compound; symmetry; case; theory; bulk elastic modulus [GPa]
NbTiMo2Si8; Pm, monoclinic; -; PET-OMAD-S (machine-learned potential); 162
ordered Sn0.25Si0.75; P3m1, trigonal; -; GFN1-xTB (tight binding); 74
GeH; P-3m1, trigonal; on the lattice of SiH; r2SCAN+rVV10; 33
ordered AlSe0.5S0.5; P-6m2, hexagonal; -; LDA; 34
Na2LiSc3S6; P2/m, monoclinic; -; PET-MAD-S 1.6 (machine-learned potential); 77
PbWSe4; I41/a, tetragonal; -; r2SCAN+rVV10; 36
SnSi4C5; I-4; -; SevenNet-l3i5 (machine-learned potential); 190
NaTaSO2; P4/mmm, tetragonal; -; MACE-MPA-0+D3(BJ) (machine-learned potential); 142